Computed values

- regular network In-O bond near the interface of a-In3GaZn2O8 with an a-Al2O3 overlayer, 3.3 Å into the amorphous In3GaZn2O8 from interface 2, total charge 0, reaction: among the atoms of In-O + HF, a step that breaks Zn-O and O-H and forms Zn-O, Zn-O and O-H: HISS (remark: one path at one site in one model; a more direct path may be much lower; not checked against measurements) E_a,fwd 1.11 eV, activation energy of the reverse reaction 1.48 eV